Formula  Symmetry  Case  Method  Result  lab value
K2TeBr4I2  No. 12  (001)-oriented surface, d_slab = 12.9 Å  vdW-DF-cx  computed band gap 2.06 eV  -
Ti12PtIn3  No. 123  neutral Ti vacancy (site 1 of 5), periodic cell with 32 atoms  r²SCAN+SOC  density of states within about 0.4 eV of the Fermi energy 1.235 states/eV per atom  -
cinnabar-type HgSe  P3221  -  HISS  computed largest gap near EF 1.808 eV; computed gap between the highest occupied and lowest unoccupied levels 1.808 eV  HgSe (F-43m): band gap = 0.0 eV (zero-gap material)
L12 PtCu3  -  Cd-for-Cu substitution, 1 out of 24  DFT-HSE06  density of states within about 0.4 eV of the Fermi energy 0.224 states/eV per atom  -
NpH3  P-3m1  neutral N interstitial, 48-atom cell  DFT-r2SCAN  density of states within about 0.4 eV of the Fermi energy 0.325 states/eV per atom; net μ_spin per cell 0.002 Bohr magnetons; largest atomic spin magnetic moment 3.633 Bohr magnetons  -
GaAl6P2As5  R3m  -  DFT-HSE06  computed largest gap near EF 1.985 eV; computed gap between the highest occupied and lowest unoccupied levels 1.985 eV  -
TeAsCl  No. 186  -  PET-OMat-S+D3(BJ) (machine-learned potential)  atomic volume 26.4 Å³/atom  -
RbKMnF6  F-43m  neutral Rb vacancy, 36-atom cell, from the pure elements  DFT-r2SCAN  E_f 7.28 eV  -